* methyl-terminated OSG (SiCOH) with Me/Si = 1.0 (Si22C22O33H66 cell), reaction Si-CH3 + HF → Si-F + CH4 of one molecule with one Si-CH3 bond, a single typical 1.84 Å bond between the attacked Si (bound to 3 O, 1 C) and the leaving C (bound to 3 H, 1 Si, angles to the bond 110°, 111°, 113°): rev-vdW-DF2 on r2SCAN+rVV10 geometries (remark: not checked against measurements; the glass is a bond-switching model) energy of the pre-reaction complex relative to the gas-phase molecule and the bare glass -0.49 eV